Crystal  System  Theory  Remark  Et − Ev (-1/-2), 4H-SiC [eV]  Energy of the 4H-SiC CBM above the -1/-2 transition level [eV]  (-1/-2) charge transition level above the a-SiO2 VBM [eV]  Ec − E(-1/-2), amorphous SiO2 [eV]
C on Si's site near the interface of SiO2 on 4H-SiC(1-100)  2.0 Å into the 4H-SiC from interface 1, at a site bonded to 4 C  HSE06  one site in one model; one charge is only metastable; this method missed its lab check  3.51  -0.38  5.67  1.81